Computed values

When ordered Zr₀.₇₅Ti₀.₂₅Se₂ in R3̄m is calculated with r2SCAN+D3(BJ) (remark: without LO-TO splitting), the highest optical phonon frequency at Γ is 275 cm^-1.
When 2H-aluminum phosphide (+1.6% biaxial strain in the (0001) plane) is calculated with r2SCAN (remark: without LO-TO splitting), the highest optical phonon frequency at Γ is 425 cm^-1.
When SrOs2O6 in P-31m is calculated with BEEF-vdW (remark: doubtful: differences from other cells or methods may come from unequal k-meshes, smearings or other settings; without LO-TO splitting), the highest optical phonon frequency at Γ is 635 cm^-1.
When WRu2Ni in P4/mmm is calculated with AM05 (remark: without LO-TO splitting), the highest optical phonon frequency at Γ is 237 cm^-1.
When ordered ScSe₀.₅S₀.₅ in R3̄m is calculated with HISS (remark: without LO-TO splitting), the highest optical phonon frequency at Γ is 362 cm^-1.
When PbTi₁₀Si in C2/m is calculated with r2SCAN (remark: without LO-TO splitting), the highest optical phonon frequency at Γ is 291 cm^-1.
We ran MACE-MPA-0 (machine-learned potential) on In₃TlBr₄ in Cmmm (remark: without LO-TO splitting) and found that its highest optical phonon frequency at Γ is 91 cm^-1.
We ran PBEsol on A15 IrV₃ (+2.25% shear strain between [001] and [110]) (remark: doubtful: the differences between the cells may be largely numerical noise or rounding; without LO-TO splitting) and found that its highest optical phonon frequency at Γ is 334 cm^-1.
When GaInPAs in P3m1 is calculated with r2SCAN (remark: without LO-TO splitting), the highest optical phonon frequency at Γ is 342 cm^-1.
We ran PBEsol on Zn2Ga2O5 in R3m (remark: without LO-TO splitting) and found that its highest optical phonon frequency at Γ is 669 cm^-1.
We ran PBEsol on MoW₂Nb in Fm3̄m (remark: without LO-TO splitting) and found that its highest optical phonon frequency at Γ is 248 cm^-1.
We ran r2SCAN on CaSrSSe in R3m (remark: without LO-TO splitting) and found that its highest optical phonon frequency at Γ is 235 cm^-1.
We ran PET-MAD-S 1.6 (machine-learned potential) on Te3SeO8 in C2 (at 8 GPa) (remark: without LO-TO splitting) and found that its highest optical phonon frequency at Γ is 821 cm^-1.
We ran PBEsol on SrBaGe₂O₆ in Fm3̄m (remark: without LO-TO splitting) and found that its highest optical phonon frequency at Γ is 727 cm^-1.
We ran PBEsol on InMn₂B₂ in Cmmm (remark: without LO-TO splitting) and found that its highest optical phonon frequency at Γ is 929 cm^-1.
We ran PET-OMat-S (machine-learned potential) on ordered Si₀.₅Ge₀.₃Sn₀.₂ in R3m (remark: without LO-TO splitting) and found that its highest optical phonon frequency at Γ is 469 cm^-1.